DFT results

Formula	System	Functional	Remark	Harmonic wavenumber [cm-1]	Harmonic wavenumber with D in place of H [cm-1]
low-cristobalite SiO2(101) (single-silanol coverage: 4.9 nm⁻²)	band of the O-H stretch of weakly hydrogen-bonded OH bonded to Si (the lower in wavenumber of 2 such; one mode per cell) at the reacting site before the step O-H* + Hf(MeCp)2Me(OMe) → O-Hf(MeCp)Me(OMe)* + MeCpH, 1.6 nm² surface cell	r2SCAN+rVV10	such values missed their lab check in r2SCAN+rVV10	3697	2693